Calculated properties

Compound	Theory	Remark	Interior Al 2p3/2 XPS peak position (ca. 4 Å deep) on a vacuum-referenced binding-energy scale calibrated with one measured line [eV]
clean amorphous Al2O3	PBEsol ΔSCF on r2SCAN+rVV10 geometries	one small patch, and a learned potential made the glass; its calibration, in a metal, may not carry over	79.77